Computed values

crystal  space group  method  remark  formation energy per atom [eV/atom]
NaAgTe  P4/nmm  HSE06  -  -0.67
KNaZnS2  C2/c, No. 15  optPBE-vdW  -  -1.16
KH3N3C3O3Cl  R3m  PBEsol  doubtful: it relaxed to a cell whose proportions differ from the given one's by over 8%  -0.90
HfTiTa4  F-43m, No. 216  PBEsol  -  0.19
CsICl6  R-3m, No. 166  LDA  -  -0.94
PtCd3  C2/m, No. 12  RPA@r2SCAN  -  -0.20
ScGaN2  Cm  PET-MAD-S 1.6 (machine-learned potential)  -  -1.25
Ag2CuIn  F-43m, No. 216  WC  -  0.03
NaAsS2  Cc, No. 9  PBEsol  -  -0.60
Pt5In  P-62m, No. 189  RPA@r2SCAN  -  -0.23
CoSnCl2F4  P-1, No. 2  PBEsol  -  -1.66
Ba2CrNbS6  Fm-3m, No. 225  rev-vdW-DF2  not the ground state; doubtful: it includes the strain energy of another functional's geometry  -1.48
SrCrGe  P4/nmm, No. 129  AM05  not the ground state; doubtful: it includes the strain energy of another functional's geometry  -0.10
SrMg5N2Sb2  I4/mmm, No. 139  HSE06  -  -0.68
Ti2WNi  P4/mmm, No. 123  HSE06  -  -0.15
Y2Pt2Te  P-6m2, No. 187  PBEsol  -  -1.09
Ca2Ga3Al  Cm, No. 8  r2SCAN+D3(BJ)  -  -0.54
Ga3AlN3As  Cm  PBEsol  -  -0.46
Sr2Au2AsPO8  Amm2, No. 38  PBEsol+D3(BJ)  -  -1.82
Ti5Ga  Cmmm, No. 65  MACE-MPA-0 (machine-learned potential)  -  -0.20
GaAl2Te3  C2/m, No. 12  r2SCAN+D4  -  -0.45
Ir4N  Pm-3m  LAK  -  0.84
BaScAl  P4/nmm  SevenNet-l3i5 (machine-learned potential)  doubtful: it relaxed to a cell whose proportions differ from the given one's by over 8%  -0.19
ScAl2N3  I-4m2, No. 119  rSCAN  doubtful: it includes the strain energy of another functional's geometry  -1.61
Zr4NiCu  I422, No. 97  r²SCAN  -  -0.21
RuIr7  Fm-3m  LDA  -  -0.02
Ti2Nb2Ru  I4/mmm  RPA@r2SCAN  -  -0.25
Ga2BAlN3P  Pm, No. 6  SevenNet-l3i5 (machine-learned potential)  -  -0.56
Ga4Se3S  Cm, No. 8  HSE06+D3(BJ)  -  -0.71
YNbGa  P4/nmm, No. 129  rev-vdW-DF2  -  -0.43
EuB2  I4/mmm, No. 139  PBEsol  not the ground state  0.68
LiHg2GaTe4  I-42m, No. 121  LDA  doubtful: it includes the strain energy of another functional's geometry  -0.33